DFT results

compound  symmetry  functional  result
In3GaP3Sb  Pm  r²SCAN  lowest zone-centre optic mode frequency (negative when imaginary) 37.29 cm-1
Mg3Y2Zr  P4/mmm  PBEsol  lowest zone-centre optic mode frequency (negative when imaginary) 84.84 cm-1; basal-plane ρe-ph at room temperature 116.0 μΩ·cm; phonon resistivity ρph parallel to c at room temperature 89.77 μΩ·cm; electron-phonon coupling constant λ 0.574; electron mean free path λ (300 K) 2.098 nm